Calculated properties

Crystal, Space group, Case, Theory, Result, experiment
PbSnSeTe, Amm2, -1% biaxial strain in the (010) plane, r²SCAN+rVV10, "energy relative to the unstrained cell 1.166 meV/atom; mean in-plane stress, positive in tension -0.605 GPa", -
Cu1 O2 Sc1, C2/m, -, HSE06, computed band gap 3.63 eV, Cu1 O2 Sc1 (phase not stated): optical gap 3.3 eV